Within r2SCAN, an O atom (neighbours Zn at 1.91 Å (which has 4 O), Ga at 1.97 Å (4 O), Zn at 2.11 Å (5 O), In at 2.15 Å (6 O); 3.38 Å from the defect) at an O vacancy holding one H (charge 0; as H on metal; the missing O was bonded to 1 In, 1 Ga and 1 Zn; nearest metals Zn at 1.7 Å, Ga at 2.0 Å, In at 2.6 Å, Ga at 3.1 Å and Ga at 3.3 Å) in amorphous indium gallium zinc oxide with an atomic ratio of In:Ga:Zn = 1:2:1 (remark: a learned potential made the glass; it may ionize in a larger cell; this form is never the stable one in HSE06) is found to have a net s spin on the atom (in its PAW sphere) of 0.005 electrons and a net p spin on the atom (in its PAW sphere) of 0.036 electrons.

Within HSE06 on r2SCAN geometries, a Zn atom (neighbours O at 1.91, 1.95 and 2.01 Å; nearest metal Zn at 2.84 Å; 1.88 Å from the defect) at an O vacancy with one H 2.8 Å away (charge 0; as H on metal; the missing O was bonded to 1 Ga and 3 Zn; the metals nearest to the vacant site are Zn at 1.9 Å, In at 2.2 Å, Zn at 2.6 Å, Zn at 2.7 Å and Zn at 3.1 Å) in a-InGaZnO4 model prepared by cooling at 3 K/ps (remark: a learned potential made the glass; it may ionize in a larger cell; this form is never the stable one in HSE06) is found to have a net s spin on the atom (in its PAW sphere) of 0.052 electrons, a net p spin on the atom (in its PAW sphere) of 0.041 electrons and a net d spin on the atom (in its PAW sphere) of 0.000 electrons.

An O atom (neighbours Zn at 1.91 Å (which has 4 O), Zn at 1.93 Å (3 O), Zn at 2.16 Å (4 O), In at 2.22 Å (6 O); 2.67 Å from the defect) at an O vacancy with one H 2.3 Å away (charge 0; as H on metal; the missing O was bonded to 1 In and 3 Zn; the metals nearest to the vacant site are Zn at 1.7 Å, Zn at 1.8 Å, Zn at 1.8 Å, In at 2.3 Å and Ga at 3.6 Å) in amorphous indium gallium zinc oxide with an atomic ratio of In:Ga:Zn = 1:1:4 was studied in r2SCAN (remark: a learned potential made the glass; it may ionize in a larger cell; this form is never the stable one in HSE06), where its net s spin on the atom (in its PAW sphere) equals 0.001 electrons and its net p spin on the atom (in its PAW sphere) equals 0.042 electrons.

Within LAK on r2SCAN geometries, a Ga atom (neighbours O at 1.82, 1.87 and 1.89 Å; nearest metal Zn at 2.79 Å; 2.0 Å from the defect) with the most spin in its sphere at an O vacancy (charge +1; the missing O was bonded to 1 In and 2 Ga; nearest metals In at 1.4 Å, Ga at 2.0 Å, Ga at 2.4 Å, In at 3.3 Å and Zn at 3.5 Å) in amorphous indium gallium zinc oxide with an atomic ratio of In:Ga:Zn = 2:3:1 (remark: a learned potential made the glass; this form is never the stable one in HSE06) is found to have a net s spin on the atom (in its PAW sphere) of 0.072 electrons, a net p spin on the atom (in its PAW sphere) of 0.091 electrons and a net d spin on the atom (in its PAW sphere) of 0.008 electrons.

An H atom (neighbours Zn at 1.63 Å (which has 2 O), Ga at 1.77 Å (4 O); nearest O at 2.38 and 2.54 Å) at an O vacancy with one H 2.1 Å away (charge 0; as H on metal; the missing O was bonded to 1 In, 1 Ga and 2 Zn; the metals nearest to the vacant site are Zn at 1.6 Å, Zn at 1.9 Å, In at 2.2 Å, Ga at 3.0 Å and Ga at 3.5 Å) in amorphous indium gallium zinc oxide with an atomic ratio of In:Ga:Zn = 1:1:2 was studied in HSE06 on r2SCAN geometries (remark: a learned potential made the glass; it may ionize in a larger cell; this form is never the stable one in HSE06), where its net s spin on the atom (in its PAW sphere) equals 0.020 electrons.

Within HSE06 on r2SCAN geometries, an In atom (neighbours O at 2.07, 2.09, 2.12, 2.27 and 2.28 Å; nearest metal Ga at 2.97 Å; 3.85 Å from the defect) at an O vacancy holding one H (charge 0; as H on metal; the missing O was bonded to 1 In and 2 Ga; nearest metals Ga at 1.7 Å, In at 2.2 Å, Ga at 2.9 Å, Ga at 3.2 Å and Ga at 3.6 Å) in amorphous indium gallium zinc oxide with an atomic ratio of In:Ga:Zn = 1:4:1 (remark: a learned potential made the glass; it may ionize in a larger cell; this form is never the stable one in HSE06) is found to have a net s spin on the atom (in its PAW sphere) of 0.003 electrons, a net p spin on the atom (in its PAW sphere) of 0.000 electrons and a net d spin on the atom (in its PAW sphere) of 0.000 electrons.

Within LAK on r2SCAN geometries, a Zn atom (neighbours O at 1.96, 2.07 and 2.09 Å; H at 1.82 Å; nearest metal Zn at 2.66 Å; 1.48 Å from the defect) at an O vacancy holding one H (charge 0; as H on metal; the missing O was bonded to 4 Zn; nearest metals Zn at 1.5 Å, Zn at 1.6 Å, Zn at 1.8 Å, Zn at 2.4 Å and Zn at 3.5 Å) in amorphous Ga-Zn-O with Ga:Zn = 1:2 (remark: a learned potential made the glass; this form is never the stable one in HSE06) is found to have a net s spin on the atom (in its PAW sphere) of 0.017 electrons, a net p spin on the atom (in its PAW sphere) of 0.035 electrons and a net d spin on the atom (in its PAW sphere) of 0.024 electrons.

A Ga atom (neighbours O at 1.86, 1.91, 1.91 and 1.92 Å; nearest metal Ga at 2.82 Å; 1.78 Å from the defect) at an O vacancy with one H 2.9 Å away (charge 0; as H on metal; the missing O was bonded to 3 Ga; the metals nearest to the vacant site are Ga at 1.4 Å, Ga at 1.8 Å, Ga at 2.6 Å, Ga at 3.4 Å and Ga at 3.5 Å) in amorphous Ga2O3 was studied in LAK on r2SCAN geometries (remark: a learned potential made the glass; this form is never the stable one in HSE06), where its net s spin on the atom (in its PAW sphere) equals 0.017 electrons, its net p spin on the atom (in its PAW sphere) equals 0.030 electrons and its net d spin on the atom (in its PAW sphere) equals 0.019 electrons.

Within HSE06 on r2SCAN geometries, an In atom (neighbours O at 2.12, 2.18, 2.19, 2.22, 2.29 and 2.54 Å; nearest metal Zn at 3.01 Å; 6.35 Å from the defect) at an O vacancy holding one H (charge 0; as H on metal; the missing O was bonded to 1 Ga and 2 Zn; nearest metals Zn at 1.6 Å, Zn at 2.0 Å, Ga at 2.3 Å, In at 3.1 Å and Ga at 3.4 Å) in amorphous indium gallium zinc oxide with an atomic ratio of In:Ga:Zn = 5:1:3 (remark: a learned potential made the glass; it may ionize in a larger cell; this form is never the stable one in HSE06) is found to have a net s spin on the atom (in its PAW sphere) of 0.003 electrons, a net p spin on the atom (in its PAW sphere) of 0.001 electrons and a net d spin on the atom (in its PAW sphere) of 0.000 electrons.

An In atom (neighbours O at 2.06, 2.14, 2.18 and 2.24 Å; nearest metal In at 3.29 Å; 1.95 Å from the defect) with the most spin in its sphere at an O vacancy with one H 2.5 Å away (charge 0; as H on metal; the missing O was bonded to 3 In and 1 Zn; the metals nearest to the vacant site are In at 2.0 Å, In at 2.4 Å, In at 2.5 Å, In at 2.5 Å and Zn at 3.7 Å) in amorphous In-Zn-O with In:Zn = 5:1 was studied in LAK on r2SCAN geometries (remark: a learned potential made the glass; it may ionize in a larger cell; this form is never the stable one in HSE06), where its net s spin on the atom (in its PAW sphere) equals 0.119 electrons, its net p spin on the atom (in its PAW sphere) equals 0.092 electrons and its net d spin on the atom (in its PAW sphere) equals 0.000 electrons.

An O atom (neighbours Ga at 1.87 Å (which has 5 O), Ga at 1.87 Å (3 O), Ga at 1.88 Å (4 O); 2.77 Å from the defect) at an O vacancy holding one H (charge 0; as H on metal; the missing O was bonded to 2 In and 2 Ga; nearest metals Ga at 1.8 Å, In at 2.0 Å, In at 2.3 Å, Ga at 2.5 Å and Ga at 3.7 Å) in amorphous In-Ga-O with In:Ga = 1:2 was studied in HSE06 on r2SCAN geometries (remark: a learned potential made the glass; it may ionize in a larger cell; this form is never the stable one in HSE06), where its net s spin on the atom (in its PAW sphere) equals 0.010 electrons and its net p spin on the atom (in its PAW sphere) equals 0.044 electrons.

Within LAK on r2SCAN geometries, an In atom (neighbours O at 2.13, 2.15, 2.17 and 2.32 Å; H at 2.22 Å; nearest metal Zn at 2.79 Å; 2.15 Å from the defect) with the most spin in its sphere at an O vacancy holding one H (charge 0; as H on metal; the missing O was bonded to 2 In and 1 Zn; nearest metals Zn at 2.0 Å, In at 2.1 Å, In at 2.6 Å, Zn at 2.8 Å and Zn at 3.0 Å) in amorphous In-Zn-O with In:Zn = 1:5 (remark: a learned potential made the glass; it may ionize in a larger cell; this form is never the stable one in HSE06) is found to have a net s spin on the atom (in its PAW sphere) of 0.084 electrons, a net p spin on the atom (in its PAW sphere) of 0.070 electrons and a net d spin on the atom (in its PAW sphere) of 0.006 electrons.

An O atom (neighbours Zn at 1.89 Å (which has 4 O), In at 2.20 Å (3 O), In at 2.21 Å (6 O), In at 2.25 Å (6 O); 3.64 Å from the defect) at an O vacancy holding one H (charge 0; as H on metal; the missing O was bonded to 2 In and 1 Zn; nearest metals Zn at 1.9 Å, In at 1.9 Å, In at 2.9 Å, In at 2.9 Å and Ga at 3.2 Å) in amorphous In-Ga-Zn oxide (In:Ga:Zn = 4:2:3) was studied in LAK on r2SCAN geometries (remark: a learned potential made the glass; this form is never the stable one in HSE06), where its net s spin on the atom (in its PAW sphere) equals 0.006 electrons and its net p spin on the atom (in its PAW sphere) equals 0.080 electrons.

A Ga atom (neighbours O at 1.87, 1.91 and 1.94 Å; nearest metal Zn at 2.85 Å; 3.33 Å from the defect) with the most spin in its sphere at an O vacancy holding one H (charge 0; as H on metal; the missing O was bonded to 2 Ga and 2 Zn; nearest metals Zn at 1.9 Å, Ga at 2.0 Å, Zn at 2.4 Å, Ga at 2.4 Å and Zn at 3.4 Å) in amorphous Ga-Zn oxide (Ga:Zn = 2:1) was studied in r2SCAN (remark: a learned potential made the glass; it may ionize in a larger cell; this form is never the stable one in HSE06), where its net s spin on the atom (in its PAW sphere) equals 0.141 electrons, its net p spin on the atom (in its PAW sphere) equals 0.076 electrons and its net d spin on the atom (in its PAW sphere) equals 0.010 electrons.

An O atom (neighbours Zn at 1.94 Å (which has 4 O), In at 2.05 Å (3 O), In at 2.14 Å (5 O); 4.84 Å from the defect) at an O vacancy holding one H (charge 0; as H on metal; the missing O was bonded to 2 In and 2 Zn; nearest metals Zn at 1.8 Å, Zn at 2.1 Å, In at 2.5 Å, In at 2.8 Å and In at 3.1 Å) in amorphous In-Zn-O with In:Zn = 2:1 was studied in LAK on r2SCAN geometries (remark: a learned potential made the glass; it may ionize in a larger cell; this form is never the stable one in HSE06), where its net s spin on the atom (in its PAW sphere) equals 0.007 electrons and its net p spin on the atom (in its PAW sphere) equals 0.062 electrons.